Formula; Symmetry; Case; Theory; Remark; Result
V3C; Pmmn, #59; (100) facet, d_slab = 4.1 Å; r2SCAN+D3(BJ); -; density of states within about 0.2 eV of the Fermi energy 1.159 states/eV per atom
RhPdO2; R-3m, #166; (10-10) facet, d_slab = 5.2 Å; DFT-HSE06; doubtful: it includes the strain energy of another functional's geometry; surface formation energy 1.98 J m-2
CaCu2S2; P-3m1, #164; point defect O_S, site fraction 1/18; DFT-PBEsol; -; "calculated largest Eg near the Fermi energy 1.137 eV; calculated ε(lowest unoccupied) − ε(highest occupied) 1.137 eV"
Pb2SnS3; Imm2; -; DFT-HSE06; -; "unit-cell parameter a 4.168 angstrom; lattice parameter b 17.77 angstrom; cell parameter along the c axis 4.246 angstrom; theoretical density 6.647 g/cc; average nearest-neighbor distance ⟨dNN⟩ 2.861 angstrom; minimum distance between any two atoms 2.729 angstrom"
Sr2AlGeP; P21/m; (010) surface, 12.7 Å film; DFT-r2SCAN; -; surface formation energy 0.91 J m-2
Ni3Ag3Sn2; R-3m, #166; (11-20) facet, d_slab = 6.5 Å; DFT-HSE06; doubtful: it includes the strain energy of another functional's geometry; surface formation energy 1.03 J m-2
MoMnGaC; P-3m1, #164; (11-20) facet, d_slab = 5.9 Å; DFT-r2SCAN; -; "average nearest-neighbor distance ⟨dNN⟩ 2.138 angstrom; geometric slab thickness excluding atomic radii 4.865 angstrom; minimum distance between any two atoms 1.940 angstrom"
InCu3Ga4O8; Pmm2, #25; neutral point defect V_Cu (site 1 of 3), 32 atoms per supercell; DFT-r2SCAN; -; calculated ε(lowest unoccupied) − ε(highest occupied) 0.000 eV